{"compound": "Ca4H7F", "space_group": "P-43m", "method": "DFT-LDA", "remark": "doubtful: it includes the strain energy of another functional's geometry", "mixing enthalpy with respect to Fm-3m CaF2 and Fm-3m CaH2 [meV/atom]": -1.110}
{"compound": "L12 Fe3Pt", "method": "r2SCAN meta-GGA", "ΔE_f [eV per atom]": -0.16}
{"compound": "sudovikovite (platinum diselenide)", "system": "Fe incorporated on the Pt sublattice (FePt), 1 out of 9", "method": "HSE06 hybrid DFT", "mean density of states in a window of roughly ±0.4 eV centred on E_F [states/eV per atom]": 0.101, "spin polarization P close to the Fermi level [%]": 4.04, "net magnetic moment of the simulation cell (spin only) [Bohr magnetons]": 0.807, "largest atomic spin magnetic moment [Bohr magnetons]": 1.377}
{"compound": "YPt3P", "space_group": "Pm", "method": "GAM", "mean density of states in a window of roughly ±0.4 eV centred on E_F [states/eV per atom]": 0.512}
{"compound": "PbSbO2I", "system": "(110) film, about 11 Å thick (on the ordered crystal's own axes), with Br for the outermost I", "method": "PBEsol+D3(BJ)", "computed E_g^dir [eV]": 2.423}
{"compound": "SiGe", "space_group": "P-4m2", "system": "C incorporated on the Ge sublattice (CGe) (next to 2 Ge and 2 Si), 1 out of 32", "method": "AM05", "remark": "doubtful: it includes the strain energy of another functional's geometry", "substitutional energy [eV]": 1.72}
{"compound": "CaPdRuGe2", "space_group": "I-4m2", "system": "neutral Ca monovacancy (VCa), simulation box of 25 atoms", "method": "SOGGA", "mean density of states in a window of roughly ±0.4 eV centred on E_F [states/eV per atom]": 0.439}
{"compound": "Fe6CoPd3Ni2", "space_group": "P4mm", "method": "vdW-DF2", "mean density of states in a window of roughly ±0.4 eV centred on E_F [states/eV per atom]": 0.955, "spin polarization P close to the Fermi level [%]": -61.21, "largest atomic spin magnetic moment [Bohr magnetons]": 2.822}
{"compound": "ZrTi3Si4O16", "space_group": "C2", "method": "HSE06 hybrid DFT", "remark": "doubtful: it includes the strain energy of another functional's geometry", "mixing enthalpy with respect to I41/a ZrSiO4 and I41/a TiSiO4 [meV/atom]": 14.16}
{"compound": "MnRuRh2Ga2", "space_group": "Cm", "method": "HSE06 hybrid DFT", "computed VBM–CBM gap [eV]": 0.00}
{"compound": "TaMnPt2", "space_group": "I4/mmm", "method": "PBEsol+DMFT", "largest local d moment surviving at long times in the paramagnet [Bohr magnetons]": 2.880, "largest instantaneous d-electron local moment [Bohr magnetons]": 3.196}
{"compound": "Ga2Al2N3P(11-20) surface", "space_group": "R3m", "system": "film thickness 4.9 Å", "method": "r2SCAN meta-GGA", "CBM depth below vacuum [eV]": 3.88}
{"compound": "Y4Ge2N", "space_group": "I4/mmm", "system": "Si substituting for Ge, 1 in 10", "method": "r2SCAN+SOC", "remark": "doubtful: it includes the strain energy of another functional's geometry", "substitutional energy [eV]": 0.40}
{"compound": "Cd2Zn3S4Se", "space_group": "Imm2", "method": "HSE06 hybrid DFT", "computed VBM–CBM gap [eV]": 2.29}
{"compound": "GaAlTe3", "space_group": "Cc", "method": "PBEsol+D3(BJ)", "remark": "doubtful: it includes the strain energy of another functional's geometry", "ΔE_f [eV per atom]": -0.24}
{"compound": "YCuBi2", "space_group": "P4/nmm", "system": "(100) surface, 6.7 Å film", "method": "r2SCAN meta-GGA", "work function [eV]": 4.19}